Computed values

According to vdW-DF-cx, sodium lead cadmium chloride (Na$_2$PbCdCl$_6$) [R3] (remark: doubtful: it includes the strain energy of another functional's geometry) has a ΔH$_f$ of -1.5 eV atom⁻¹. At the r²SCAN+D3(BJ)-ATM level, Rb6OTe2 [Fm-3m] (on the lattice of Cs6OTe2) (remark: without LO-TO splitting) shows an ω$_{max}$(Γ) of 280 cm^-1. At the HSE06 hybrid DFT level, Pb$_4$GeS$_4$Se [R3m] shows a theoretical minimum vertical band gap of 0.849 eV. According to OFR2, scandium rhodium platinum boride (ScRh$_2$PtB) [P4/mmm] has a cell volume per atom of 14 Å3/atom. According to PET-MAD-S 1.6 (machine-learned potential), the Sr-Au-Ga-Sn compound SrAu$_2$GaSn [Imm2] has a frequency of the lowest Γ-point optical mode (negative values denote imaginary frequencies) of 42.50 cm^-1. At the r2SCAN meta-GGA level, ordered Sc$_{0.5}$Ga$_{0.5}$N [P2/m] (-2.4% biaxial strain in the (100) plane) (remark: without LO-TO splitting) shows an ω$_{max}$(Γ) of 734 cm^-1. According to r²SCAN0, samarium iridium oxide (Sm$_6$IrO$_{12}$) [R$\bar{3}$] has a net magnetization of 1.6 μB/atom. According to r2SCAN meta-GGA, Mg$_2$PN$_3$ [Cmc2$_1$] (+2% biaxial strain in the (100) plane, other dimensions held) has a frequency of the lowest Γ-point optical mode (negative values denote imaginary frequencies) of 232.4 cm^-1, an average ε$_∞$ of 4.015 and a directionally averaged long-wavelength refractive index of 2.004. According to DFT (PBEsol), BaAg$_2$SiSe$_4$ [I$\bar{4}$2m] (+1.5% biaxial strain in the (001) plane, other dimensions held) has a strain energy E$_s$ of 4.748 meV/atom and an average of the two in-plane principal stresses (tension taken as positive) of 1.926 GPa. At the PET-OMat-S (machine-learned potential) level, the Al-Sc-Sn compound Al$_2$ScSn [P4/mmm] shows a frequency of the lowest Γ-point optical mode (negative values denote imaginary frequencies) of 113.7 cm^-1. According to SevenNet-0 (machine-learned potential), In$_4$BiSb$_2$Se [I$\bar{4}$2m] has an incompressibility of 33 GPa. At the LAK level, the V-Mo compound VMo [Cmmm] (on the lattice of VAl) shows a density of states N(E) averaged over approximately E$_F$ ± 0.2 eV of 1.170 states/eV per atom and a mean Fermi velocity ⟨v$_F$⟩ of 4.046 10⁵ m/s.